{"compound": "Ni at the Σ7 (321)[-111] symmetric tilt grain boundary in bcc Mo", "system": "substituting on the most open Mo site, one solute atom per 0.93 nm²", "method": "r²SCAN", "remark": "this method missed its lab check", "energy of the segregated solute minus that of the solute on a substitutional site in bulk Mo [eV]": -0.07}